Simulation summary

Cu2 Ge1 Se3 Te1 Zn1 [Cm]
functional: SCAN
electronic density of states near the Fermi level (within about 0.4 eV): 0.108 states/eV per atom

C2 Ta1 Ti3 [R$\bar{3}$m]
functional: LDA
electronic density of states near the Fermi level (within about 0.4 eV): 0.645 states/eV per atom

Al1 As1 Bi1 P1 [Cc]
functional: MACE-MPA-0 (machine-learned potential)
formation enthalpy: -0.12 eV/atom

Mg1 Sc2 Si2 [P4/mbm]
functional: r2SCAN+rVV10
formation enthalpy: -0.73 eV/atom